Within r2SCAN+rVV10, the polar Pca2₁ phase of HfO2 with 3.12 cat.% Ca and compensating vacancies on 1.56% of O sites (epitaxially strained to the (001) plane of the polar phase at -3% biaxial strain, in its own lowest-energy orientation, single Hf31CaO63 SQS) is found to have an ECN of Ca of 5.9, an average bond length of Ca of 2.284 angstrom, an ECN of Hf of 6.7, an average bond length of Hf of 2.119 angstrom, an ECN of O of 3.4 and an average bond length of O of 2.120 angstrom.
the polar Pca2₁ phase of Hf0.5Zr0.5O2 with 3.12 cat.% Ca and compensating vacancies on 1.56% of O sites ((111) thin film under -1% biaxial strain, one quasirandom Zr16Hf15CaO63 supercell) was studied in r2SCAN+rVV10, where its ECN of Ca equals 5.9, its average bond length of Ca equals 2.289 angstrom, its ECN of Hf equals 6.7, its average bond length of Hf equals 2.122 angstrom, its ECN of Zr equals 6.7 and its average bond length of Zr equals 2.137 angstrom.
Within r2SCAN+rVV10, monoclinic (P21/c) ZrO2 with Ca on 3.12% of the cation sites and compensating vacancies on 1.56% of the O sites (clamped to the polar phase's (001) plane at +2% biaxial strain, in its own lowest orientation, one quasi-random Zr31CaO63 cell) is found to have an ECN of Ca of 5.9, an average bond length of Ca of 2.273 angstrom, an ECN of Zr of 6.6, an average bond length of Zr of 2.137 angstrom, an ECN of O of 3.4 and an average bond length of O of 2.142 angstrom.
a superlattice of alternating (111) layers of perovskite SrTiO3 and CaZrO3 (1/1 cation-layer stacking, stress-free Pc structure) was studied in r2SCAN+rVV10 (remark: not checked against measurements), where its ECoN(Ca) equals 7.2, its largest deviation of Ca from its ideal lattice site equals 0.27 angstrom, its average Zr bond length equals 2.086 angstrom, its d_min of Zr bonds equals 2.076 angstrom, its ECoN(Zr) equals 6 and its largest deviation of Zr from its ideal lattice site equals 0.03 angstrom.